Simulation summary

At the HSE06 on r²SCAN geometries level, a Zn atom (bonded to 4 O at 1.90 to 2.01 Å) (the higher in coupling of 2 such) in amorphous Ga-Zn-O with Ga:Zn = 1:5 (melt-quench model no. 2, without defects) (remark: such values missed their lab check; a learned potential made the glass) shows a ⁶⁷Zn quadrupole coupling constant (C_Q) of -13.1 MHz. According to r²SCAN+rVV10//rev-vdW-DF2, the reaction Cu(hfac)2* → Cu(CF3C(O)CC(CF3)O)(hfac)* + H* on Al-terminated θ-CuAl2(001) (hfac: hexafluoroacetylacetonate) (remark: the same calculation in rev-vdW-DF2 missed its lab check; the surface itself rearranges; it probably has a faster way to split) has a forward barrier Ea,fwd, referenced to the adsorbed reactant of 2.59 eV and an energy of the activated complex relative to the reactant in the gas phase of -3.91 eV. According to ωB97M-V//r²SCAN+rVV10, the reaction Ga* + TaCl5(g) → [1 Ta in Ga's place, with 2 Cl adsorbed]* + GaCl3(g) at a top Ga atom (originally bonded to 3 O) on unmodified β-Ga2O3(010) surface (surface unit cell of 1.37 nm²) (remark: not checked against measurements; the surface is metastable, as it has a lower form) has an energy change of the conversion reaction of -4.63 eV. At the PBE0-D3(BJ)/SMD//B3LYP-D4 level, the aqueous reaction H3PO4 + Sc(OH)2(OScF(OH)(H2O))(H2O) → ScF(OH)(OP(O)(OH)2)(H2O) + Sc(OH)3(H2O) (undissociated molecules at 1 mol/L in pure water, no explicit solvent) (remark: checked against only a few measurements) shows a reaction Gibbs energy ΔrG at 25 °C of -11.9 kJ mol⁻¹. According to PBE0-D3(BJ)//ωB97X-D3(BJ), the product complex of the gas-phase reaction Al(CH3CH(CH3)O)(CH3)2 + B(OH)(OSiH3)2 → Al(OB(OSiH3)2)(CH3)2 + CH3CH(CH3)OH (singlet; second reactant: a molecular model of boron's hydroxyl; surface modeled: silica) (remark: not checked against measurements) has an enthalpy minus the summed enthalpies of the isolated reactants, all at 298 K of -136.4 kJ mol⁻¹. According to ωB97M-V//ωB97X-D3(BJ), the gas-phase ion-pair formation e⁻ + Zr(NMe2)(OH)3 → Zr(NMe2)(OH)2⁺ + OH⁻ + e⁻ (remark: not checked against measurements) has a minimum energy thermochemically required for the reaction at 0 K of 9.50 eV. According to harmonic transition-state theory on rev-vdW-DF2, N loss from TaNI2* to give TaI2* and N* on N-terminated ε-TaN(10-11) (remark: this method missed its lab check on barriers) has a 200 °C forward rate constant, log10(k/s⁻¹) of -2.2, a 300 °C forward rate constant, log10(k/s⁻¹) of 0.4, a 400 °C forward rate constant, log10(k/s⁻¹) of 2.3 and a log₁₀(k_−1/s⁻¹), reverse step, per site with θ = 1 for each reacting adsorbate, T = 300 °C of 8.7. According to r2SCAN, a Ga atom (bonded to 4 O; 3.17 Å from the defect) at an O vacancy (charge +2; the missing O was bonded to 1 In and 2 Ga; nearest metals Ga at 2.0 Å, Ga at 2.1 Å, In at 2.2 Å, Ga at 3.2 Å and In at 3.2 Å) in amorphous In-Ga-O with In:Ga = 3:1 (remark: such values missed their lab check; a learned potential made the glass) has a gallium-71 quadrupolar coupling C_Q of 19.4 MHz and an electric field gradient asymmetry parameter of 0.69. According to r2SCAN, an In atom (bonded to 5 O; to 6 O without the defect; 2.10 Å from the defect) at an O vacancy (charge +2; the missing O was bonded to 3 In and 1 Zn; nearest metals In at 2.1 Å, Zn at 2.2 Å, In at 2.4 Å, In at 2.9 Å and Ga at 3.0 Å) in amorphous InGaZnO4 (remark: such values missed their lab check, which had only other elements; a learned potential made the glass) has a ¹¹⁵In NQCC (C_Q) of 129 MHz and an electric field gradient asymmetry parameter of 0.22. According to PBEsol, polar orthorhombic (Pca21) HfO2 with uncompensated vacancies on 1.56% of the O sites ((111) film at -2% biaxial strain, Hf32O63 cell) (remark: not checked against measurements) has a mean static dielectric constant at fixed strain of 21.2, a low-frequency dielectric constant along the growth direction at constant strain of 22.8, a mean optical dielectric constant of 5.34, a static relative permittivity εr along the long axis a at constant strain of 19.0, a static dielectric constant along b at fixed strain of 23.2 and a static k value along the polar c axis at fixed strain of 21.5. According to HSE06, As on Al's site in Al7BN8 in Cm (an ordered alloy, on the 4b site with 4 N neighbours at a mean 1.90 Å) (remark: this charge state isn't settled) has a shortest As–N separation, defect charge -4 of 2.13 Å and an As displacement from the ideal lattice site, charge state -4 of 0.71 Å. According to transition-state theory on HSE06-D3(BJ)//r²SCAN+rVV10, the reaction [C2H5O]* + MoO2Cl2 → Cl* + [C2H5O]MoO2Cl at a full inhibitor layer of ethanol (bound by EtOH + OH* → C2H5O* + H2O; 4.1 per nm²) on amorphous TiO2 with 4.1 OH per nm² (1.46 nm² cell, gas at 10 Pa) (remark: not checked against measurements; in the adsorbed product the ligand only bridges to the surface; no saddle was found; one patch of a glass that a learned potential made; the products lie above the transition state; with estimated vibrations) has a log10 of the net turnover frequency in s⁻¹ at 250 °C, neglecting competing reactions of 4.2, a log10 of the net turnover frequency in s⁻¹ at 400 °C, neglecting competing reactions of 4.1 and a log10 of the net turnover frequency in s⁻¹ at 550 °C, neglecting competing reactions of 4.0. According to ωB97X-D3(BJ), the gas-phase reaction SiHCl3 + (CH3)2NNH2 → SiCl3NHN(CH3)2 + H2 has a reaction entropy change ΔS at 298 K and a pressure of 1 bar of -52.3 J/(mol K) and a change in zero-point energy on reaction of -22.6 kJ mol⁻¹. According to r²SCAN-D4/SMD//B3LYP-D4, Si–O bond cleavage in Si(OH)2F-OSi(OH)3 (a cluster model of SiO2) by NH3 in aqueous solution (associative pathway, 3 additional explicit waters, etchant concentration 1 mol/L) (remark: this method missed its lab check) has a Gibbs free energy of association of the separated reactants into the reactant complex at 25 °C of -9.5 kJ mol⁻¹, a first transition-state free energy referenced to the reactants at infinite separation (silicon–nitrogen bond formation, 25 °C) of 27.9 kJ mol⁻¹, a ΔG(INT1, adduct) at 25 °C relative to separated reactants of 11.0 kJ mol⁻¹, a G(TS2) − ΣG(isolated reactants) for the Si–O bond-forming step at 25 °C of 55.4 kJ mol⁻¹, a free energy of intermediate 2 (an adduct) with respect to the isolated reactants at 25 °C of 44.0 kJ mol⁻¹ and a ΔG(TS3, 3 H transfers) vs. separated reactants at 25 °C of 69.4 kJ mol⁻¹. According to binary-encounter-Bethe (BEB) theory on Hartree-Fock orbitals with an ωB97M-V threshold, gaseous Rh(Me-amd)2 (name: bis(N,N'-dimethylacetamidinato)rhodium) (remark: not checked against measurements; Hartree-Fock's electronic state may differ from DFT's) has a total electron-impact ionization cross section Q_ion(50 eV) of 32.0 Å², a total electron-impact ionization cross section Q_ion(70 eV) of 34.2 Å², a total electron-impact ionization cross section Q_ion(100 eV) of 33.7 Å², a total electron-impact ionization cross section Q_ion(200 eV) of 27.2 Å², a total electron-impact ionization cross section Q_ion(500 eV) of 16.2 Å² and a total electron-impact ionization cross section Q_ion(1000 eV) of 9.86 Å². At the ωB97X-D3(BJ) level, gaseous AlCl3(NMe3) (name: trichloro(trimethylamine)aluminium) shows a Hirshfeld charge on Al of 0.38 e, a Hirshfeld partial charge on each chlorine atom of -0.24 e and a Hirshfeld charge on the trimethylamine ligand of 0.35 e. At the r²SCAN+rVV10 level, Mg-Si co-doped wurtzite Al0.67Sc0.33N with 8.33% Mg and 8.33% Si on the cation sites (zero stress, one Al24Sc16Si4Mg4N48 special quasirandom structure (SQS)) (remark: this method missed its lab check) shows an ε∞,⊥ of 4.99 and a high-frequency dielectric constant parallel to the c axis of 5.24. According to PBEsol (partly with r²SCAN force constants) + T-matrix and Boltzmann transport, a C-on-B substitution (C_B) in c-BN (defect charge -1, C in a relaxed off-site position, scattering by free carriers excluded) (remark: the same calculation in r2SCAN missed its lab check on dopants that give free carriers; the defect's scattering is probably a little low) has a critical defect concentration for a 10% drop in κL at 300 K of 8.4e+18 cm⁻³ and a critical defect concentration for a 50% drop in κL at 300 K of 1.2e+20 cm⁻³. According to harmonic transition-state theory on optB88-vdW//rev-vdW-DF2, CH3C(O)N(ads) → CH2C(O)N(ads) + H(ads) on the Cu(111) surface (remark: the same calculation in rev-vdW-DF2 missed its lab check on barriers) has a 200 °C forward rate constant, log10(k/s⁻¹) of -6.9, a 300 °C forward rate constant, log10(k/s⁻¹) of -3.6, a 400 °C forward rate constant, log10(k/s⁻¹) of -1.3 and a log₁₀(k_−1/s⁻¹), reverse step, per site with θ = 1 for each reacting adsorbate, T = 300 °C of 8.4. At the PBE0-D3(BJ)//ωB97X-D3(BJ) level, neutral loss of CF3 on electron ionization of gaseous AlH(CF3) (products: AlH⁺ + CF3 + 2 e⁻) (remark: not checked against measurements) shows a minimum energy thermochemically required for the reaction at 0 K of 10.02 eV. According to HSE06-D3//r²SCAN+rVV10, OH/Si(100)-(2×1)-Cl (one Cl bonded to each dimer atom) (molecular adsorption, coverage 0.85 nm⁻²) (remark: not checked against measurements; at best metastable, as a reacted form is lower in r2SCAN+rVV10; a bond of the surface opens) has an adsorption energy (negative if bound) of -2.65 eV. At the r²SCAN+rVV10 level, GaMe3 adsorbed on bare GaN(10-10) (coverage 1.01 per nm², intact) (remark: at best metastable, as a reacted form is lower in r2SCAN+rVV10) shows a closest bonding distance of adsorbate Ga to surface N of 2.09 Å and a largest Ga-C bond length change upon adsorption of 0.067 Å. According to r2SCAN, an O atom (bonded to 1 In, 1 Ga and 1 Zn; 3.04 Å from the defect) at interstitial H (charge +1; as a hydroxyl; nearest metals Zn at 2.4 Å, In at 2.6 Å, In at 2.7 Å, Zn at 2.8 Å and Ga at 2.9 Å) in amorphous oxide with a metal composition of In:Ga:Zn = 2:2:1 (remark: not checked against measurements; a learned potential made the glass; without the cell's charged background, about 0.2 eV higher per unit of positive charge; with the core hole its sign may differ) has an O 1s binding energy shift without final-state effects, relative to the O average in the defect-free film of -0.15 eV and an O 1s binding energy shift in the initial-state approximation, relative to the same atom without the defect of 0.10 eV. At the rev-vdW-DF2//r²SCAN+rVV10 level, HfCl4 adsorbed on bare InP(110) (coverage 0.68 per nm², intact) (remark: the same calculation in r2SCAN+rVV10 missed its lab check) shows an adsorption energy (negative if bound) of -1.20 eV. At the transition-state theory on ωB97M-V//r²SCAN+rVV10 level, (3-aminopropyl)triethoxysilane adsorbed on amorphous Al2O3 surface with an OH density of 7.2 nm⁻² (1.11 nm² surface unit cell) (remark: not checked against measurements; crowded by its periodic images; one patch of a glass that a learned potential made; the slab has a lower form) shows an activation energy for molecular desorption from the Arrhenius equation at 250 °C of 2.26 eV, a log10 of the molecular desorption rate constant in s⁻¹ at 150 °C of -5.6, a log10 of the molecular desorption rate constant in s⁻¹ at 250 °C of -0.5, a log10 of the molecular desorption rate constant in s⁻¹ at 350 °C of 3.0 and a log10 of the molecular desorption rate constant in s⁻¹ at 450 °C of 5.5. At the r²SCAN ΔSCF on r²SCAN+rVV10 geometries level, a surface Pt atom (bonded to 9 Pt, and to C of the adsorbate; 0.1 Å above the adsorbate-free surface's top heavy atom; one of 3 alike) beside the adsorbed product of the step Ru(dmbd)(CO)3 → Ru(dmbd)(CO)2* + CO* (dmbd = 2,3-dimethylbutadiene) on bare Pt(111) (coverage 0.94 per nm²) (remark: its lab check passed, but had no case like this; the program warned about the relaxation's electronic state; the product may have lower forms) shows a Pt 4f7/2 core-electron binding energy (CEBE) from EF on a scale anchored to one measured line of 71.23 eV, a Pt 4f7/2 BE shift from the substrate signal of 0.16 eV, a ΔBE_initial(Pt 4f7/2) vs. substrate peak of -0.19 eV and a final-state component of the Pt 4f7/2 CLS (referenced to the substrate line) of 0.35 eV. According to RPBE//rev-vdW-DF2, RuO2(ads) on Ru(10-11) (remark: the same calculation in rev-vdW-DF2 missed its lab check) has an adsorption energy E_ads (negative = bound) of -4.76 eV and an E_form (ref. Ru(s), H2O(g), H2(g)) of 0.52 eV. At the CCSD(T)//ωB97X-D3(BJ) level, Cl⁻ formation from gaseous Zr(SiH3)Cl3 by electron-induced ion-pair dissociation, leaving a rearranged Zr(SiH3)Cl2⁺ fragment (remark: not checked against measurements) shows a minimum energy thermochemically required for the reaction at 0 K of 8.68 eV. According to r2SCAN, a B-on-Ge substitution (B_Ge) in zinc blende SiGe (an ordered alloy, charge -1, Td symmetry, atom: the defect's B, with 4 Si as neighbours) has a largest eigenvalue of the on-site force-constant matrix (all other atoms held fixed) of 12.0 eV/Å², an on-site force constant along the intermediate principal axis (all other atoms fixed) of 12.0 eV/Å² and an on-site force constant along the softest direction (all other atoms fixed) of 12.0 eV/Å². At the HSE06 level, a Te-on-S substitution (Te_S) in 2H-WS2 (using elemental reference phases for the atomic chemical potentials) (remark: not checked against measurements) shows a defect formation energy at mid-gap of 1.43 eV, a most stable charge state with the Fermi level at midgap of 0.00 e and a formation energy (charge 0, Fermi level at VBM) of 1.43 eV. At the r²SCAN-D4//ωB97X-D3(BJ) level, gaseous MoCl3(OtBu)⁻ (quartet, anion of: (tert-butoxo)trichloromolybdenum) (remark: the doublet is spin-contaminated, so the true gap may differ much) shows an electronic energy difference E(doublet) − E(quartet) of 0.48 eV. According to rev-vdW-DF2, an ordered monolayer of the thiol C12H23F3S (R-SH → RS* + H*, R = 12,12,12-trifluorododecyl, H* on a surface anion) on bare monoclinic HfO2(-111) (4.58 molecules per nm², 2 per cell) (remark: this kind of calculation missed its lab check; such changes were mostly too negative; protons moved, so the layer isn't quite the equation's product) has a surface-dipole contribution to the work function change on coating (vacuum-level step, no band bending) of 1.68 eV.